Calculated properties

r2SCAN meta-GGA gives hexagonal ScVB₄ (space group #191) a density of 4.39 g/cm³, an energy above competing phases of -32 meV/atom, a cohesive energy of 6.44 eV/atom and a states at Fermi level of 0.21 per eV per atom.

r2SCAN, for the best-conducting or the mean polarisation gives Pt3Pb2Te2 (space group Pmmn) (remark: above a zero of ε1 at 0.67 eV that is too damped to count) an energy of the lowest plasmon for the best-conducting or the mean polarisation of 11.12 eV.

rev-vdW-DF2 predicts that rhombohedral K₂AuGa (space group #160) has a volume of 38.2 Å³ per atom.

r2SCAN meta-GGA gives NiSi (space group Pmmn) a formation energy of -0.41 eV per atom. Experimentally, NiSi (Pnma) has a formation enthalpy of -20.5 kcal/mol (298 K, listed as formation energy).

r2SCAN meta-GGA gives orthorhombic Co₆Ge₂B (space group #38) a reflectance at 58.4 nm by TDDFT of 19.5 %, a reflectance at 30.4 nm by TDDFT of 0.86 %, a depth of absorption at 58.4 nm by TDDFT of 8.0 nm and a depth of absorption at 30.4 nm by TDDFT of 18.6 nm.

TASK predicts that ZnGaPS (space group R3m) has a computed excess of the least direct gap over the band gap in TASK of 0.43 eV.

r2SCAN meta-GGA predicts that rhombohedral Ca₃IrO₆ (space group #148) has a largest atomic moment of 1.22 μB, a magnetisation of 0.00 T and a lead of parallel spins over the best other order of -22 meV per magnetic atom.

DFT (PBEsol) gives NaGaTe2 (space group I4/mcm) a mean linear thermal expansion at 300 K in the full quasi-harmonic approximation by PBEsol of 39.1 10⁻⁶/K and a share of the positive part of the expansion at 300 K that modes with a negative Grüneisen parameter cancel, by PBEsol of 0.00 %.